DFT results

[r2SCAN+D4] C₂H₆Hg₂O₆Se₂ [C2/c], external pressure of 6 GPa: calculated Eg (direct) = 2.446 eV
[GGA-PBEsol] SnCN2 [R-3m]: calculated Eg (direct) = 1.394 eV
[HSE06] Cd₄Te₂SSe [Cm]: calculated Eg (direct) = 1.381 eV, mh* (harmonic average over directions) = 0.359 m_e
[HSE06] Cd₄Pb₂SSe₅ [P3m1]: calculated Eg (direct) = 1.946 eV, mh* (harmonic average over directions) = 1.258 m_e